Simulation summary

Crystal & Space group & System & Theory & Remark & Result & experimental value \\
\hline
Na$_2$NiF$_4$ & Pbam, #55 & - & HSE06 hybrid DFT & the magnetic order is undecided & magnetic moment 0.00 Bohr magnetons per atom & - \\
sulvanite-type Cu3TaS4 & P-43m & - & HSEsol & - & magnetic moment 0.00 Bohr magnetons per atom & - \\
CrSI & Pmmn, #59 & - & r2SCAN+rVV10 & - & ΔE$_f$ -0.86 eV atom⁻¹ & - \\
DySnSbO6 & P312 & - & r2SCAN meta-GGA & - & ΔE$_f$ -2.35 eV atom⁻¹ & - \\
monoclinic cerium tantalate & P2$_1$/c, #14 & - & r2SCAN meta-GGA & the magnetic order is undecided & magnetic moment 0.17 Bohr magnetons per atom & - \\
MoPt$_3$Si$_4$ & Pnma, #62 & - & r2SCAN meta-GGA & - & ΔE$_f$ -0.66 eV atom⁻¹ & - \\
MnNi$_4$ & I4/m, #87 & - & r2SCAN+rVV10 & - & largest atomic magnetic moment 3.53 Bohr magnetons; magnetisation μ$_{0M}$ 1.37 T; magnitude of the spin polarisation of the Fermi-level density of states 57 %; ferromagnetic stabilization energy relative to the lowest competing magnetic order 56 meV per magnetic atom & Ni0.8Mn0.2 (alloy): ordered moment = 0.98 μB (for Mn, 96 K, in 20 kOe field, neutron diffuse scattering), saturation moment per atom = 0.43 μB (96 K, at elevated temperature, not extrapolated to 0 K, magnetization) \\
RbLuSe$_2$ & R$\bar{3}$m, #166 & (10$\bar{1}$4)-oriented surface & the study of adsorption in HSE06+D4 (starting from r2SCAN+rVV10's structures) & - & energy of adsorption of hydrogen from D4-corrected HSE06 1.67 eV & - \\
ordered Mg$_{0.8}$Zn$_{0.2}$Se & R3m, #160 & - & r2SCAN meta-GGA & - & volumetric mass density 3.63 g cm⁻³; energy relative to the most stable decomposition products 13 meV/atom; crystal binding energy relative to isolated atoms 3.43 eV atom⁻¹ & - \\
Ti$_2$W$_2$C$_3$ & R$\bar{3}$m, #166 & - & r2SCAN meta-GGA & - & volumetric mass density 10.71 g cm⁻³; energy relative to the most stable decomposition products 15 meV/atom; crystal binding energy relative to isolated atoms 7.50 eV atom⁻¹; density of states at the Fermi level 0.37 per eV per atom & - \\
Sr$_4$Sb$_2$Te & I$\bar{4}$2d, #122 & (211)-oriented surface & r2SCAN meta-GGA & perhaps lowered by a distortion & specific surface energy 0.61 J/m² & - \\
LiNi6Si4 & P-6m2 & (20-21) surface & r2SCAN meta-GGA & on the NiSi side of (20−21), with the saddle 0.12 eV below the gas & DFT-r2SCAN reaction barrier for H$_2$O dissociation starting from the free molecule and clean surface 0.00 eV & - \\
CuInGeSe$_4$ & I$\bar{4}$, #82 & neutral Se vacancy ($\mathrm{V_{Se}}$), Se-rich & r2SCAN meta-GGA & - & formation energy E$_f$ 1.85 eV & - \\
Cu2MgSiS4 & I-42m & - & r2SCAN meta-GGA & - & volumetric mass density 3.44 g cm⁻³; energy relative to the most stable decomposition products 3 meV/atom; crystal binding energy relative to isolated atoms 4.09 eV atom⁻¹ & Cu2MgSiS4 (phase not stated): density = 3.392 g/cm³ (X-ray density, orthorhombic) \\
Ag$_2$CdZn$_3$Ga$_2$S$_8$ & P1, #1 & - & r2SCAN meta-GGA & - & magnetic moment 0.00 Bohr magnetons per atom & - \\
ordered MgSe$_{0.2}$S$_{0.8}$ & I4/mmm, #139 & - & r2SCAN, without spin-orbit coupling, over all directions & - & average electron effective mass 0.36 m_e & - \\
orthorhombic magnesium silicon nitride & - & - & derived from HSE06, and from the study of self-trapping (r2SCAN, with the carrier's self-interaction removed), with any spin-orbit correction & - & calculated separation of the self-trapped hole level from the CBM (any SOC correction included in the gap) 4.81 eV & - \\
Ni$_6$O$_7$ & R$\bar{3}$, #148 & - & r2SCAN meta-GGA & - & ΔE$_f$ -1.09 eV atom⁻¹ & - \\
Y$_4$Pt$_3$Zn & Pmm2, #25 & - & r2SCAN meta-GGA & - & volumetric mass density 9.32 g cm⁻³; energy relative to the most stable decomposition products 0 meV/atom; crystal binding energy relative to isolated atoms 5.49 eV atom⁻¹; density of states at the Fermi level 0.57 per eV per atom & - \\
CaIr$_2$GaGe & P4/nmm, #129 & - & r2SCAN meta-GGA & - & calculated band gap E$_g$ 0.00 eV & - \\
Pb4GeTeS4 & R3m & (11-20) surface & RPBE & relaxed again to a volume 10% larger than its try's & ΔE$_{ads}$(OH) at the RPBE level 0.49 eV & - \\
K$_7$Al$_2$Sb$_5$ & P2$_1$/m, #11 & (100)-oriented surface & r2SCAN meta-GGA & on (100), C next to K, H to K and Sb & dissociation barrier of adsorbed CH$_4$ (r2SCAN) 1.43 eV; DFT-r2SCAN reaction barrier for CH$_4$ dissociation starting from the free molecule and clean surface 1.314 eV; E$_{FS}$(CH$_4$ dissociation, adjacent fragments, r²SCAN) 1.12 eV; r2SCAN transition-state energy for CH$_4$ dissociation 1.31 eV & - \\
Cu$_2$MgGeSe$_4$ & I$\bar{4}$2m, #121 & - & r2SCAN+rVV10 & - & ΔE$_f$ -0.57 eV atom⁻¹ & - \\
Ti$_{19}$O$_{30}$ & P1, #1 & - & r2SCAN meta-GGA & the magnetic order is undecided & largest atomic magnetic moment 0.26 Bohr magnetons; magnetisation μ$_{0M}$ 0.02 T; magnitude of the spin polarisation of the Fermi-level density of states 9 %; ferromagnetic stabilization energy relative to the lowest competing magnetic order -2 meV per magnetic atom & - \\